First-principles data

adsorption system of Cr(CO)6 on hydroxylated Al2O3(0001) (α phase), 15.3 bridging OH nm^-2, coverage 0.73 per nm², intact
functional: r2SCAN+rVV10
deformation energy of the surface: 0.01 eV
deformation energy of the adsorbate: 0.00 eV
interaction energy of the deformed adsorbate and surface: -0.46 eV
nonlocal dispersion term of the adsorption energy: -0.30 eV

S impurity at the fcc-Cu Σ13(431)[-111] STGB, substituting for Cu 2.2 Å from the boundary plane, one solute atom per 0.98 nm²
functional: r²SCAN
remark: this method missed its lab check
segregation energy from a substitutional site in bulk Cu (negative if bound): -0.73 eV

gas-phase dissociative electron attachment e⁻ + tBuCHO → tBu + HCO⁻, parent molecule: 2,2-dimethylpropanal
functional: r2SCAN-D4//ωB97X-D3(BJ)
remark: not checked against measurements
thermochemical threshold energy at 0 K: 2.85 eV

monoclinic O2Zr, N(O)-Nb(Zr), charge 0, at a 4-fold site of O, C1 symmetry, atom: the defect's N, with 1 Nb, 3 Zr and 4 O as neighbours
functional: HSE06 at r2SCAN's lattice
single-atom (Einstein) wavenumber (stiffest axis, with all other atoms held): 689 cm-1

wurtzite-type AlN with La substituting 25% of the cations in c-axis-oriented columns, stress-free, Al36La12N48 cell, uniform polarization reversal through the layered hexagonal structure
functional: LDA
remark: not checked against measurements
switching barrier: 313.3 meV per formula unit
energy of the reversed state relative to the start, with the dopants left in place: -0.1 meV per formula unit
spontaneous polarization (half the charge switched along c): 115.9 μC/cm²

TiN(100) (clean surface), N atom (bonded to 2 C) of intact adsorbed 1,2,4-triazole, coverage 0.86 per nm²
functional: RPBE ΔSCF on r2SCAN+rVV10 geometries
remark: its lab check passed, but had no case like this; a charge-transfer final state, so the main line may lie higher
core-level N 1s binding energy (from the Fermi level, calibrated to one measured line): 399.67 eV
core-level N 1s binding-energy shift (relative to the substrate's own line): 2.45 eV

Ta (Im-3m), W diffusion via vacancies, on Ta's site, paired with a vacancy of Ta
functional: r²SCAN
remark: not checked against measurements
migration barrier (in all three dimensions): 1.52 eV
top of the highest hop in which the guest moves (above the lowest guest-vacancy pair): 1.52 eV
solute-vacancy binding energy (positive if they attract): 0.10 eV

OH-terminated amorphous SiO2 (4.1 OH nm⁻²), reaction Mo(cht)(CO)3 → Mo(cht)(CO)2* + CO (Mo(cht)(CO)3 = tricarbonyl(cycloheptatriene)molybdenum) at a full inhibitor layer of acetic acid (bound by AcOH + OH* → C2H3O2* + H2O; 3.4 per nm²), 1.45 nm² cell
functional: optB88-vdW//r2SCAN+rVV10
remark: not checked against measurements; a spectator ligand has slipped on or left its metal; one patch of a glass that a learned potential made; the slab has a lower form
reaction energy (from the separated reactants to the adsorbed products): 1.23 eV

elementary step COH* + * → CO* + H* on NiSi2(111) with Si termination
functional: rev-vdW-DF2
remark: not checked against measurements
reaction energy (each species adsorbed separately): -0.66 eV

InP(110) (clean surface), Cl atom (bonded to In of the surface) of reacted HCl (split into Cl (on In) and H (on P)), coverage 0.68 per nm²
functional: PBEsol ΔSCF on r2SCAN+rVV10 geometries
remark: not checked against measurements; other products may be lower
core-level Cl 2p3/2 binding-energy shift (relative to Cl bonded to H in gaseous HCl): -4.95 eV

Cl-covered Ge(111), reaction AsH3(g) + Cl* → AsH2* + HCl(g) (exchange with a surface group; the two bonds swap partners) at a surface Ge atom, 1.25 nm² cell
functional: HSE06-D3(BJ)//r2SCAN+rVV10 with a CCSD(T) cluster correction
remark: not checked against measurements
adsorption energy before reaction (negative if bound): -0.15 eV
reaction energy (from the separated reactants to the separated products): -0.22 eV
reaction energy (from the separated reactants to the adsorbed products, before desorption): -0.38 eV
desorption energy of the gaseous product: 0.17 eV

HfZrO4 (Pc), W on Hf's site, net spin 2 μB at charge -2 and 1 μB at charge -3
functional: HISS + one-dimensional multiphonon theory with HSE06 coupling
remark: one charge is never the lowest (negative U); such values missed their lab check badly, and real capture can be far faster
direct multiphonon capture cross-section at 300 K (electron capture at charge -2): 2e-20 cm²

an O vacancy in amorphous In-Ga-Zn oxide (In:Ga:Zn = 2:3:1), mean over sites
functional: HSE06 (relaxed in HSE06)
remark: a learned potential made the glass; not checked against measurements; the RPA puts such levels lower in energy; some of its traps are shallow in r2SCAN, and may ionise in a larger cell
transition level below conduction band (+2/0): 0.01 eV
transition level below conduction band (+2/0, after any downhill hop at each charge): -0.14 eV
transition level below conduction band (+2/0, with both charges kept at one site): 0.13 eV

Hf-site co-substituted SrHfO3 perovskite (1 Al + 1 Nb, 8-f.u. cell), lowest arrangement found, stress-free, space group P-1, pseudocubic axes a ≤ b ≤ c
functional: PBEsol on r2SCAN+rVV10 geometries
remark: not checked against measurements
mean Born effective charge of O along a: -2.73 e
mean Born effective charge of O along b: -2.72 e
mean Born effective charge of O along c: -2.71 e

InGaZnO4 (amorphous, quench rate = 3 K/ps), O atom (neighbours Ga at 1.85 Å (which has 4 O), Ga at 1.88 Å (4 O), Ga at 1.89 Å (4 O)), defect-free, quenched sample 5
functional: HSE06 ΔSCF on r2SCAN geometries
remark: not checked against measurements; a learned potential made the glass
core-level O 1s binding-energy shift (relative to its element's mean in the defect-free film): 0.60 eV

cleavage of the Si–N bond of the silicon nitride cluster model Si(OH)F2-NHSiH3 by HF in aqueous solution, 3 further explicit waters, etchant at 1 mol/L, associative path
functional: ωB97M-V/SMD//B3LYP-D4
remark: this method missed its lab check
Gibbs energy of the reactant complex relative to the separated reactants (25 °C): 21.5 kJ/mol
Gibbs energy of the first transition state relative to the separated reactants (Si-F forms and 2 H transfers, 25 °C): 34.8 kJ/mol
Gibbs energy of the first intermediate relative to the separated reactants (adduct, 25 °C): 7.3 kJ/mol
Gibbs energy of the second transition state relative to the separated reactants (H transfer, 25 °C): 15.1 kJ/mol
Gibbs energy of the second intermediate relative to the separated reactants (adduct, 25 °C): -18.0 kJ/mol
Gibbs energy of the product complex relative to the separated reactants (25 °C): -44.9 kJ/mol

diamond cubic Si (Fd-3m), S on Si's site next to a vacancy of Si, charge +1, spin 1/2, about Cs symmetry, nucleus: Si with 4 Si at 2.35 to 2.36 Å, 3.81 Å from the atom with the most spin
functional: PBEsol on HSE06 geometries
remark: the isotropic part lacks core polarization
isotropic ²⁹Si hyperfine coupling a: -18.7 MHz
axial ²⁹Si hyperfine coupling b (A∥ = a + 2b): -4.28 MHz

V_O + 2 H near the a-Al2O3/a-InGaZn4O7 interface, 0.4 Å into the amorphous Al2O3 from interface 2
functional: r²SCAN
remark: one site in one model; a nearby site is lower; a lower state of another sort isn't counted; includes a wider rearrangement of the stack; an unsure charge correction; a lower structure may be missing; the passivant doesn't stay bonded at the defect; not checked against measurements
passivation reaction energy (negative if exothermic) exchanging atoms with H2 molecules (Fermi level at mid-gap of amorphous InGaZn4O7): -2.07 eV

monoclinic (P21/c) ZrO2 with Se on 6.25% of the anion sites, stress-free, Zr32O60Se4 cell
functional: r²SCAN
remark: not checked against measurements
shortest edge of the pseudocubic cell: 5.255 Å
middle edge of the pseudocubic cell: 5.288 Å
longest edge of the pseudocubic cell: 5.317 Å

Si3H8 adsorbed on Ti5Si3(0001) exposing both Si and Ti atoms
functional: detailed balance with unit sticking on r2SCAN+rVV10//rev-vdW-DF2
remark: the same calculation in rev-vdW-DF2 missed its lab check on binding energies; run without spin, with rev-vdW-DF2's change with spin added; the program warned about an electronic state
log10 of the desorption rate constant in s⁻¹ (200 °C): -10.8
log10 of the desorption rate constant in s⁻¹ (300 °C): -5.8
log10 of the desorption rate constant in s⁻¹ (400 °C): -2.3

layer of NH3 adsorbed on the silicon-terminated (210) face of HfSi (indexed with b < c < a), 1.07 nm² cell
functional: optB88-vdW//rev-vdW-DF2
remark: not checked against measurements
mean adsorption energy per adsorbate (negative if bound) (0.9 per nm²): -1.32 eV
mean adsorption energy per adsorbate (negative if bound) (1.9 per nm²): -1.26 eV
mean adsorption energy per adsorbate (negative if bound) (2.8 per nm²): -1.19 eV
mean adsorption energy per adsorbate (negative if bound) (3.7 per nm²): -1.14 eV
mean adsorption energy per adsorbate (negative if bound) (4.7 per nm²): -1.00 eV
mean adsorption energy per adsorbate (negative if bound) (5.6 per nm²): -0.89 eV

ferroelectric LiNbO3 (R3c), La on Nb's site, with the pure elements as reservoirs
functional: rev-vdW-DF2 with HSE06 band edges
remark: not converged with the cell's size; not checked against measurements
formation energy with Fermi level in mid gap: 2.09 eV
most stable charge with Fermi level in mid gap: -2 e

addition channel of the gas-phase WO2Cl2 + SiH4 reaction leading to WO(SiH3)(OH)Cl2
functional: r2SCAN-D4//ωB97X-D3(BJ)
remark: not checked against measurements
activation enthalpy at 298 K (from separated reactants, singlet path): 151.6 kJ/mol

(0001) surface of β-Si3N4 bearing 6.0 NH2 and 6.0 NH per square nanometer, band of the antisymmetric N-H stretch of hydrogen-bonded NH2 bonded to Si (one mode per cell) at the reacting site before the step N-MoF5* + NH3 → N-MoF4(NH2)* + HF (earlier: MoF6 binds at N-H and loses F as HF; one surface proton had also moved), 1.5 nm² cell
functional: GGA-PBEsol
remark: not checked against measurements; rough, from few k-points
infrared intensity (per cell, summed over both in-plane directions): 73 km/mol

*AlI2 + *NiCl2 → *AlClI2 + *NiCl on the mixed Al/Ni-terminated NiAl(110) surface
functional: RPBE//rev-vdW-DF2
remark: further bonds break past the saddle
activation barrier from the separately adsorbed reactants: 0.53 eV

bare Ru(0001), HfCl4 adsorbed on a full inhibitor layer of hexafluoroacetylacetone (enol) (bound by Hhfac → C5HO2F6* + ½ H2; 2.5 per nm²), less one molecule per cell,, 1.57 nm² cell
functional: r2SCAN+rVV10
shortest distance from the molecule's Cl to the surface's Ru: 2.40 Å
shortest distance from the molecule's Hf to the surface's Ru: 2.78 Å
shortest distance from the molecule's Hf to an inhibitor's O: 2.09 Å
height of the precursor's Hf above the undisturbed layer's top heavy atom: -1.7 Å
net Bader charge of the adsorbed molecule: 0.20 e

Al2LiPd (Fm-3m), r2SCAN structure
functional: HSE06
ballistic conductance per area (across the (001) plane): 0.669 ×10¹⁵ S/m²
ballistic conductance per area (across the (110) plane): 0.681 ×10¹⁵ S/m²
ballistic conductance per area (across the (111) plane): 0.726 ×10¹⁵ S/m²

wz-GaN:Mg,Si with 4.17% Mg and 4.17% Si as percentages of all cation sites, stress-free, one quasi-random Ga44Mg2Si2N48 cell
functional: GGA-PBEsol
remark: not checked against measurements
static permittivity perpendicular to c (at fixed strain): 10.07
static permittivity along c (at fixed strain): 11.12

vacuum-separated HfO2 (011) slab containing 8 cation planes and constructed from the non-centrosymmetric orthorhombic structure (space group Pca2_1), polar axis c, bare, faces named by its polarization as cut
functional: HSE06 on r2SCAN+rVV10 geometries
remark: not checked against measurements; the film left that phase as it relaxed, and what it became depends on the search
excess energy per surface area (mean of both faces, relative to the crystal): 1.314 J/m²
energy relative to the bulk monoclinic (P21/c) phase: 453.1 meV per cation
vacuum level at the polarization's positive face minus that at its negative face: 0.00 eV

N at the coincidence interface of Ru(0001) with β-Si3N4(0001), most stable site, one solute atom per 1.58 nm², matched at 25:3 surface cells, rotated by 30°, Si3N4 strained by 2.6% and 2.6%
functional: r²SCAN
remark: an idealized interface, with no sites tried inside the Si3N4
shortest N-Si distance from the solute: 1.71 Å
shortest N-Ru distance from the solute: 1.91 Å
Bader charge of the N solute: -1.47 e
Hirshfeld magnetic moment of the N solute: 0.00 μB
Voronoi volume of the N solute: 10.1 Å³

Al(C2H5)3* + RuCl4* → Al(C2H5)3Cl* + RuCl3* step on the (100) surface of RuAl with Al termination
functional: harmonic transition-state theory on rev-vdW-DF2
remark: this method missed its lab check on barriers; close to its periodic image, so may depend on the cell's size; only an estimate, as no saddle converged
log10 of the forward rate constant in s⁻¹ (200 °C, per site at unit coverages): 9.0
log10 of the forward rate constant in s⁻¹ (300 °C, per site at unit coverages): 9.7
log10 of the forward rate constant in s⁻¹ (400 °C, per site at unit coverages): 10.2

zinc-blende BN, C(B)-H(i), in its lowest form at each charge
functional: HSE06
remark: not checked against measurements
relaxation volume (charge -2, Fermi level at the valence band top): 10.6 Å³
relaxation volume (charge -2, Fermi level at the conduction band bottom): 9.6 Å³
slope of the formation energy with tensile biaxial strain in the (001) plane (charge -2, Fermi level at the valence band top, minimum over orientations): -533 meV/%
slope of the formation energy with tensile biaxial strain in the (001) plane (charge -2, Fermi level at the valence band top, maximum over orientations): -189 meV/%
slope of the formation energy with tensile strain under uniaxial stress along [110] (charge -2, Fermi level at the valence band top, minimum over orientations): -330 meV/%
slope of the formation energy with tensile strain under uniaxial stress along [110] (charge -2, Fermi level at the valence band top, maximum over orientations): 23 meV/%